Computed values

r2SCAN+rVV10 run on orthorhombic (Pca2_1) Hf₀.₅Zr₀.₅O₂(001) ferroelectric capacitor with W(110) electrodes at zero bias, 8 cation planes thick, ordered alloy, bcc W strained to fit the film, abrupt single-domain model, polarization counted from cubic fluorite, with 1 O removed for each outermost cation at its top interface, polarized toward the top interface (remark: not checked against measurements; includes any change in the interface's reconstruction) finished: O extraction energy from the stoichiometric interface (μ_O from O₂ at 0 K, no correction applied) = 4.93 eV per O removed